Simulation summary

tetragonal AlK2H5 (space group P4/mmm) by DFT (LDA) → E_form -0.33 eV per atom
triclinic Ra2Ba4As3I3 (space group P-1) by DFT-r2SCAN (remark: doubtful) → direction-averaged hole mass mh (harmonic mean) 1.779 m_0
trigonal AlGa2Ni2 (space group P-3m1), +0.5% biaxial strain in the (0001) plane by TPSS → electronic density of states near the Fermi level (within about 0.2 eV) 0.279 states/eV per atom
trigonal FeBaAsO6 (space group P312) by DFT-r2SCAN (remark: not the ground state; without LO-TO splitting) → highest-frequency Γ mode without LO–TO splitting 714 cm^-1
tetragonal AlHg2AgS4 (space group I-42m) by OFR2 (remark: doubtful) → direction-averaged hole mass mh (harmonic mean) 1.125 m_0
BaRhSiGe2 (space group Fmm2) by BEEF-vdW → average volume per atom 21.2 Å3/atom
tetragonal NiK2Cl4 (space group P4/mmm), on the lattice of K2PtCl4 by PBEsol+DMFT → calculated VBM–CBM gap 3.71 eV
tetragonal Cd3BeSe4 (space group I-42m) by DFT-r2SCAN → ρ_calc 5.421 g/cm³, average nearest-neighbor distance 2.407 Å, a 5.896 Å, lattice parameter c 11.67 Å, avg. 1NN shell distance (Se site) 2.260 Å